First-principles data

[HSE06] Ca2CuGa3Al4 (P-4m2): calculated band gap = 0.0 eV
[PBEsol] Hf6MoSi (Pm-3): volume = 19 Å³/atom
[PBEsol] Ca3PdGa3Ge2 (P-62m): formation energy = -0.7 eV/atom
[HSE06] Li3NbS2Se2 (Cmm2), -0.8% biaxial strain in the (100) plane: calculated band gap = 3.4 eV
[PBEsol] LaPb (I41/amd): density = 9.405 g/cm³, mean distance to the nearest neighbour = 3.328 Å, lattice constant a = 4.706 Å, lattice constant c = 11.04 Å, mean distance from the La site to its 12 nearest neighbours = 3.527 Å
[HSE06] PbCdSe2 (Pmc2_1): volume = 33 Å³/atom
[PBEsol] Sr3Sc2O7 (I4/mmm), (001)-plane biaxial strain: -0.75%: volume = 14 Å³/atom
[r2SCAN] RbYCl2Br2 (R3m): volume = 32 Å³/atom
[PBEsol] Cu2HgSnS4 (I-42m): volume = 21 Å³/atom
[LDA] RhCo2Ni (Pmm2): magnetic moment = 1.1 μB/atom
[r2SCAN] TaTiCo3Cu (R3m), +0.8% [0001] uniaxial strain: density of states within about 0.2 eV of the Fermi level = 1.163 states/eV per atom, energy relative to the unstrained cell = 0.861 meV/atom, uniaxial stress, positive in tension = 2.519 GPa
[PET-OMat-S+D3(BJ) (machine-learned potential)] Na2MnSnSe4 (I-4) (remark: doubtful: it relaxed to a cell whose proportions differ from the given one's by over 8%): formation energy = -0.7 eV/atom
[r2SCAN] HfZr3SiC2 (Cmcm): lattice constant a = 3.422 Å, lattice constant b = 11.26 Å, lattice constant c = 11.63 Å, density = 7.476 g/cm³, mean distance to the nearest neighbour = 2.357 Å
[PET-OMat-S+D3(BJ) (machine-learned potential)] Mg2AlSbN4 (Pmn2_1), -1.5% [001] uniaxial strain: volume = 12 Å³/atom
[r2SCAN+D3(BJ)] Sc3TeS2 (P-3m1), ε_biax = -2.25% in the (0001) plane, all other strains zero: calculated band gap = 0.0 eV
[SevenNet-l3i5 (machine-learned potential)] In2CoAu3Sn3 (P3m1) (remark: not the ground state; doubtful: it relaxed to a cell whose proportions differ from the given one's by over 8%): formation energy = 0.0 eV/atom